According to RPBE at r2SCAN's lattice, the C$_\text{O}$–N$_\text{O}$ complex in monoclinic ZrO$_2$ in P2$_1$/c, no. 14 (charge +1, at a 3-fold site of O, C1 symmetry, local vibrational mode: the only one, mainly a stretch of N-C) (remark: its lab check passed, but had no case like this) has an ω$_{harm}$ of 1478 cm^-1.

According to r2SCAN with HSE06 band edges, K$_\text{i}$ in HfZrO$_4$ in Cmmm, no. 65 (μ$_i$ = μ$_i$(pure element) for every species) (remark: a lower state may be missing; not checked against measurements) has a midgap formation energy of 3.43 eV and a lowest-formation-energy charge state at midgap of 1 e.